RuAl (CsCl prototype), Σ5 (210)[001] symmetric tilt GB, Co on Al site, Al substitutional site, 1.0 Å off the boundary plane, 1 solute/1.19 nm²; r²SCAN (remark: not checked against measurements); energy of the segregated solute minus that of the solute on a substitutional site in bulk RuAl: -0.02 eV
substitutional Ti on Ru sites at the RuAl(110)/O-terminated α-quartz SiO2(0001) coincidence interface, substituting on the most open Ru site, one solute atom per 1.26 nm², matched at 10:6 surface cells, rotated by 0°, SiO2 strained by 1.1% and -1%; r²SCAN (remark: not checked against measurements; an idealized interface, with no sites tried inside the SiO2; the partner has distorted; may not be fully relaxed; the host has moments that may be an artifact; the interface was relaxed in a higher electronic state); energy of the segregated solute minus that of the solute on a substitutional site in bulk RuAl: -1.55 eV